Computed values

- hexagonal Zr2N2Se (space group P63/mmc, hexagonal), at 8 GPa: LDA (remark: without LO-TO splitting) maximum zone-center phonon frequency (no LO-TO splitting) 658 1/cm
- hexagonal Al5C3N (space group P63mc, hexagonal), +3% biaxial strain in the (10-10) plane, other dimensions held: GW (G₀W₀@PBEsol) computed direct band gap 2.436 eV